Computed values

compound  symmetry  functional  result
SnSi4Ge5  I-4m2  GFN1-xTB (tight binding)  Hill shear modulus 33.88 GPa; Young's modulus E in the Hill approximation 88.17 GPa; elastic stiffness constant C11 126.7 GPa; elastic stiffness constant C12 39.02 GPa; elastic stiffness constant C13 57.09 GPa
AlTaO4  Cmmm  mBJ  calculated direct band gap 3.231 eV